Calculated properties

Sc3RuCo2Sn3 (space group P-62m, hexagonal) was studied in PBEsol, where its near-Fermi-level density of states (DOS, window half-width ≈ 0.4 eV) equals 0.741 states/eV per atom, its electron spin polarization in an energy window around EF equals -8.12 % and its largest local spin magnetic moment μ_spin equals 0.326 μ_B.

Within SCAN, Al (space group I4/mmm) is found to have a near-Fermi-level density of states (DOS, window half-width ≈ 0.4 eV) of 0.387 states/eV per atom.

Ni_Ir (next to 10 Ir and 2 Mo) in MoIr7 (space group Fm-3m, cubic) (1 in 28) was studied in r²SCAN, where its near-Fermi-level density of states (DOS, window half-width ≈ 0.4 eV) equals 0.790 states/eV per atom.

Within HSE06, Nb_Ru in RuB2 (space group Pmmn, orthorhombic) (1 in 8) is found to have a near-Fermi-level density of states (DOS, window half-width ≈ 0.4 eV) of 0.134 states/eV per atom.

Within r²SCAN, V_Cu^× in Ag2Cu (space group P4/mmm, tetragonal) (24-atom cell) is found to have a near-Fermi-level density of states (DOS, window half-width ≈ 0.4 eV) of 0.274 states/eV per atom.

Nb_Ta (12-fold site) in Ta3B4 (space group Immm, orthorhombic) (1 in 15) was studied in PBEsol, where its near-Fermi-level density of states (DOS, window half-width ≈ 0.4 eV) equals 0.271 states/eV per atom.

Hf_Mo (site 2 of 2) in V5Mo3 (space group P4/mmm, tetragonal) (1 in 12) was studied in PBEsol, where its near-Fermi-level density of states (DOS, window half-width ≈ 0.4 eV) equals 1.155 states/eV per atom.

Within PBEsol, Ba3Ir4Ge4 (space group I-42m, tetragonal) is found to have a near-Fermi-level density of states (DOS, window half-width ≈ 0.4 eV) of 0.522 states/eV per atom.

Ga_Al in P-Ti3AlC (1 in 8) was studied in r²SCAN, where its near-Fermi-level density of states (DOS, window half-width ≈ 0.4 eV) equals 0.636 states/eV per atom.

Within MN15-L, H_i^× in Ti3AuAl2 (space group P4/mmm, tetragonal) (24-atom cell) is found to have a near-Fermi-level density of states (DOS, window half-width ≈ 0.4 eV) of 0.779 states/eV per atom.

Within optB88-vdW, BaSr3In4P4 (space group I4mm, tetragonal) is found to have a near-Fermi-level density of states (DOS, window half-width ≈ 0.4 eV) of 0.295 states/eV per atom.

MgVPd14 (space group P4/mmm, tetragonal) was studied in MS0, where its near-Fermi-level density of states (DOS, window half-width ≈ 0.4 eV) equals 1.075 states/eV per atom and its largest local spin magnetic moment μ_spin equals 1.476 μ_B.

V_In^× in Co2Ni2InSb (space group P-6m2, hexagonal) (36-atom cell) was studied in r²SCAN (remark: not the ground state), where its near-Fermi-level density of states (DOS, window half-width ≈ 0.4 eV) equals 0.679 states/eV per atom, its electron spin polarization in an energy window around EF equals -43.92 % and its largest local spin magnetic moment μ_spin equals 1.666 μ_B.

Pt_La^× in La3Pt2In3 (space group P-62m, hexagonal) (24-atom cell) was studied in WC, where its near-Fermi-level density of states (DOS, window half-width ≈ 0.4 eV) equals 0.674 states/eV per atom.

ZrCoZnIn (space group F-43m, cubic) was studied in PBEsol, where its near-Fermi-level density of states (DOS, window half-width ≈ 0.4 eV) equals 0.502 states/eV per atom.

Within r2SCAN+SOC, MgMoRh2 (space group P4/mmm) is found to have a near-Fermi-level density of states (DOS, window half-width ≈ 0.4 eV) of 0.629 states/eV per atom.

CaLa4Te5 (space group I4/mmm, tetragonal) was studied in HSE06, where its near-Fermi-level density of states (DOS, window half-width ≈ 0.4 eV) equals 0.455 states/eV per atom.

Ba substituting for Ca in CaY3 (space group P63/mmc) (1 in 6) was studied in rMS-RPBEl, where its near-Fermi-level density of states (DOS, window half-width ≈ 0.4 eV) equals 1.769 states/eV per atom.

Within PBEsol, a neutral Pb interstitial in PtPbAsO6 (space group P312) (27-atom cell) is found to have a near-Fermi-level density of states (DOS, window half-width ≈ 0.4 eV) of 0.243 states/eV per atom.

Within LDA, Pb substituting for Al (next to 6 Al, 4 Ni and 4 Ru) in RuRhNiAl3 (space group P4mm) (8.33% Pb) is found to have a near-Fermi-level density of states (DOS, window half-width ≈ 0.4 eV) of 0.329 states/eV per atom.

Within HSE06, Sb substituting for Si in GdMnSi (space group P4/nmm) (1 in 8) is found to have a near-Fermi-level density of states (DOS, window half-width ≈ 0.4 eV) of 0.451 states/eV per atom, an electron spin polarization in an energy window around EF of -19.17 %, a net spin magnetisation per cell of 90.57 μ_B and a largest local spin magnetic moment μ_spin of 7.321 μ_B.

Within r2SCAN+rVV10, Co5Pt2Pd (space group R3m, rhombohedral) is found to have a near-Fermi-level density of states (DOS, window half-width ≈ 0.4 eV) of 0.895 states/eV per atom, an electron spin polarization in an energy window around EF of -66.99 % and a largest local spin magnetic moment μ_spin of 2.115 μ_B.

Within r2SCAN+SOC, Al_Zr^× in Zr3Ir2RhAl3 (space group P31m, trigonal) (27-atom cell) is found to have a near-Fermi-level density of states (DOS, window half-width ≈ 0.4 eV) of 0.525 states/eV per atom.

Within LDA, RhPtGe (space group F-43m) is found to have a near-Fermi-level density of states (DOS, window half-width ≈ 0.4 eV) of 0.384 states/eV per atom.